DFT results

PET-MAD-S 1.6 (machine-learned potential) run on Ti5C2N3 (No. 12) finished: volume = 9.8 Å³ per atom
PBE run on Ga3B2As4Sb (No. 160), (11-20) face, 5.8 Å thick layer finished: mean distance to the nearest neighbour = 2.247 Å, distance between the film's outermost nuclei = 5.056 Å, shortest distance between two atoms = 1.699 Å
PBE run on high-temperature LaBO3, N dopant on an O site (site 1 of 2), substituted fraction x = 1/18 finished: lattice constant a = 4.218 Å, lattice constant b = 5.128 Å, lattice constant c = 6.434 Å, mean distance from the doped site to its nearest neighbour = 1.420 Å, change in volume per atom = 0.594 %
PBE+D3(BJ) run on ordered WSe1.5S0.5 (No. 8), 2D form, 1L finished: cleavage energy = 0.56 J/m²
PBE run on CsLaSi4 (No. 20) finished: density of states within about 0.4 eV of the Fermi level = 0.313 states/eV per atom
revPBE run on Ge3Si3N8 (P31c), neutral N vacancy (next to 3 Si), 28-atom cell (remark: doubtful) finished: net spin moment of the cell = 1 μB
PBEsol run on Hf3TiSe8, sheet finished: ionization potential = 5.28 eV
PBE run on InGaAlAs3 (P1), Ge substituting for Al (site 1 of 2), 1 in 4 finished: lattice constant a = 4.194 Å, lattice constant b = 7.248 Å, lattice constant c = 11.04 Å, mean distance from the doped site to its 4 nearest neighbours = 2.560 Å, change in volume per atom = 1.471 %
PBEsol run on ordered Sn0.125Si0.875 (No. 115), Ga dopant on a Si site (site 3 of 4), substituted fraction x = 1/28 finished: theoretical gap between filled and empty levels = 0.000 eV
PBEsol run on epsilon-FeSi (P213), (001) surface, 4.4 Å film (remark: doubtful) finished: mean distance to the nearest neighbour = 2.295 Å, distance between the film's outermost nuclei = 2.911 Å, shortest distance between two atoms = 2.280 Å
PBEsol run on LiTaO3 (No. 63), (0 1 0) face, 3.8 Å thick layer finished: theoretical band gap = 0.00 eV [experiment: bulk LiTaO3 (R3c): band gap 4.7 eV]
WC run on half-Heusler TaFeSb, (1 1 0) face, 6.3 Å thick layer (remark: doubtful) finished: work function = 4.02 eV
r2SCAN+D3(BJ) run on kawazulite (Bi2SeTe2), 2D form, 1L finished: mean distance to the nearest neighbour = 3.050 Å, height between the outermost atoms = 7.243 Å, lattice constant a = 4.289 Å
PBEsol run on cubic AlF3, Zn dopant on an Al site, 25% Zn doping finished: net spin moment of the cell = 1 μB, largest spin moment on one atom = 0.146 μB
PBEsol run on ordered Ga0.75Al0.25P0.5As0.5 (No. 8), (0 1 0) face, 9.8 Å thick layer finished: electron affinity = 4.44 eV
rSCAN run on Ti3N2 (No. 167), C dopant on a N site, 25% C doping finished: density of states within about 0.4 eV of the Fermi level = 0.571 states/eV per atom
r2SCAN+SOC run on YLuSe2F2 (R-3m), (11-20) surface, 8.1 Å film (remark: doubtful: it includes the strain energy of another functional's geometry) finished: surface energy = 0.71 J/m²
r2SCAN run on HfGe3Si4O16 (No. 1) finished: volume = 16.3 Å³ per atom
PBEsol run on SrGa2Al2 (Imm2), neutral Sr-on-Al antisite (5-fold site), 25-atom cell, from the pure elements finished: formation energy = 1.91 eV
LDA run on CaCo2As2 (No. 139), (1 0 1) face, 11.0 Å thick layer (remark: doubtful: it includes the strain energy of another functional's geometry) finished: surface energy = 1.32 J/m²
r2SCAN run on BaFe2PAs (No. 107), K dopant on a Ba site, substituted fraction x = 1/5 finished: substitution energy = 1.38 eV
MACE-MPA-0 (machine-learned potential) run on Co2FeAl (P4/mmm) finished: lowest optical phonon at the zone centre (negative if imaginary) = 190.5 cm⁻¹
PBEsol run on ZrNbN2 (No. 187), (11-20) face, 9.1 Å thick layer finished: density of states within about 0.2 eV of the Fermi level = 0.556 states/eV per atom
MACE-MPA-0 (machine-learned potential) run on ordered In0.5GaAl0.5O3 (No. 146), neutral Al antisite on the In site, 40-site supercell, all Δμ = 0 relative to the elemental phases finished: formation energy = -3.22 eV
PBEsol run on ordered In0.8Al0.2N (No. 12), (1 1 0) face, 12.1 Å thick layer finished: mean distance to the nearest neighbour = 2.122 Å, distance between the film's outermost nuclei = 11.37 Å, shortest distance between two atoms = 1.895 Å
r2SCAN run on MgZn5Te6 (No. 1) finished: theoretical widest gap near the Fermi level = 1.909 eV, theoretical gap between filled and empty levels = 1.909 eV
LDA run on ordered InAs0.5P0.5 (No. 156), (11-20) face, 8.4 Å thick layer finished: electron affinity = 4.10 eV
RPBE run on In4Te2SeS (Pm) finished: mean electron effective mass = 0.10 electron masses
BLYP run on CuAl2-type Zr2Fe, (1 0 1) face, 10.4 Å thick layer finished: density of states within about 0.2 eV of the Fermi level = 1.242 states/eV per atom
HSE06 run on ordered W0.5Mo0.5S2, 2D form finished: theoretical widest gap near the Fermi level = 2.286 eV, theoretical gap between filled and empty levels = 2.286 eV
PBE run on ZnSiO3 (No. 12), (1 0 0) face, 17.8 Å thick layer finished: electron affinity = 4.91 eV
PBE+D3(BJ) run on ordered InSe0.75S0.25 (No. 12), 2D form, 1L finished: theoretical smallest direct gap = 1.803 eV